First-principles data

VRh8 (I4/mmm), (110) surface | r²SCAN | E_vac − E_F: 4.83 eV